HfNbSe2Te2 in P-3m1 / HSE06+D3(BJ) / formation energy: -0.87 eV atom⁻¹
AuIrBa2N in P4/mmm, No. 123 / DFT-LDA / near-Fermi-level density of states (DOS, window half-width ≈ 0.2 eV): 0.354 states/eV per atom
Al3PdZr2 in R-3m, No. 166 / r²SCAN+D3(BJ) / near-Fermi-level density of states (DOS, window half-width ≈ 0.2 eV): 0.868 states/eV per atom
GaNaH4 in Cmcm, No. 63 / GAM / formation energy: -0.05 eV atom⁻¹